Computed values

At the r²SCAN+rVV10 level, a free-standing (211) film of 5 cation layers cut from antipolar orthorhombic (Pbca) Hf0.5Zr0.5O2 (indexed on a 10.0 × 5.2 × 5.1 Å cell, Hf and Zr in alternate planes, with 4 H2O taken up on each face per 90 Å² cell) (remark: not checked against measurements; sensitive to the arrangement of H) shows a spacing between cation layers 1 and 2 (counted from the face with the higher vacuum level) of 2.962 Å, a spacing between cation layers 2 and 3 (counted from the face with the higher vacuum level) of 2.948 Å, a spacing between cation layers 3 and 4 (counted from the face with the higher vacuum level) of 2.950 Å and a spacing between cation layers 4 and 5 (counted from the face with the higher vacuum level) of 2.938 Å. According to r²SCAN+rVV10, a free-standing (010) film of 6 cation layers cut from monoclinic (P21/c) ZrO2 (with 1 HCl taken up on each face per 27 Å² cell) (remark: not checked against measurements) has a spacing between cation layers 1 and 2 (counted from the surface, mean of both faces) of 2.617 Å, a spacing between cation layers 2 and 3 (counted from the surface, mean of both faces) of 2.626 Å and a spacing between cation layers 3 and 4 (counted from the surface, mean of both faces) of 2.613 Å. According to r²SCAN+rVV10, a freestanding HfO2 membrane with (010) faces and 7 cation layers, derived from the polar oIII polymorph (Pca2_1) (bare slab, polar direction along c) (remark: not checked against measurements) has a spacing between cation layers 1 and 2 (counted from the face with the higher vacuum level) of 2.250 Å, a spacing between cation layers 2 and 3 (counted from the face with the higher vacuum level) of 2.692 Å, a spacing between cation layers 3 and 4 (counted from the face with the higher vacuum level) of 2.315 Å, a spacing between cation layers 4 and 5 (counted from the face with the higher vacuum level) of 2.688 Å, a spacing between cation layers 5 and 6 (counted from the face with the higher vacuum level) of 2.277 Å and a spacing between cation layers 6 and 7 (counted from the face with the higher vacuum level) of 2.823 Å.